Calculated properties

LaYIn (I4mm, no. 107) by r2SCAN => imaginary part of the interband dielectric function at 0.5 eV 34, imaginary part of the interband dielectric function at 0.75 eV 40, imaginary part of the interband dielectric function at 1 eV 34, imaginary part of the interband dielectric function at 1.25 eV 32, imaginary part of the interband dielectric function at 1.5 eV 25, imaginary part of the interband dielectric function at 2 eV 21
SrMgPt$_2$Al$_2$ (P-3m1, no. 164) by r2SCAN (remark: metallic, and in good metals electrons carry most of the heat) => ratio of bulk modulus to shear modulus 2.19, longitudinal wave velocity 4.11 km/s, shear-wave speed c$_s$ 2.19 km/s, mean sound velocity v$_m$ 2.45 km/s, Debye temperature 267 K, κ$_{min}$ 0.63 W/(m K)
GaPaV$_2$O$_8$ (Cmmm, no. 65) by r2SCAN shifted to the HSE06 gap => direct optical absorption onset E$_{onset}$ at 1 μm⁻¹ 3.21 eV, theoretical blueshift of the absorption onset from the bandgap 0.22 eV, direct optical absorption onset E$_{onset}$ at 10 μm⁻¹ 3.27 eV, direct absorption coefficient at 589 nm 0.00 per μm, η$_{max}$ of an ideal 0.5 μm thick solar cell (direct transitions only) 2.6 %
TiWCu (P4/nmm, no. 129) by r2SCAN => V/N 14.6 Å3/atom
Zr$_2$Co$_6$C (Fm-3m, no. 225) by r2SCAN => imaginary part of the interband dielectric function at 0.5 eV 40, imaginary part of the interband dielectric function at 0.75 eV 30, imaginary part of the interband dielectric function at 1 eV 30, imaginary part of the interband dielectric function at 1.25 eV 29, imaginary part of the interband dielectric function at 1.5 eV 28, imaginary part of the interband dielectric function at 2 eV 33
PbSn$_3$Te$_4$ (Cmmm, no. 65) by r2SCAN+rVV10 => stiffness matrix element C$_{11}$ 85.3 GPa, stiffness matrix element C$_{12}$ 2.5 GPa, stiffness matrix element C$_{13}$ 49.6 GPa, stiffness matrix element C$_{22}$ 132 GPa, stiffness matrix element C$_{23}$ 2.4 GPa, stiffness matrix element C$_{33}$ 84.8 GPa
NaCa2C3H (P4/mbm) by r2SCAN + SOC => valence-band spin-splitting energy 0.00 meV, valence-band spin-splitting strength α$_v$ 0.00 eV Å, energy separation of the spin-split conduction bands 0.00 meV, spin-splitting parameter α of the conduction band 0.00 eV Å
SrMg$_2$V$_2$O$_8$ (I4$_1$cd, no. 110) by r2SCAN => G 51.4 GPa, E 130 GPa, negative ratio of transverse to axial strain 0.26, density 3.85 g/cm³, bulk modulus −V(∂P/∂V) 90.3 GPa, elastic anisotropy (universal index) 0.07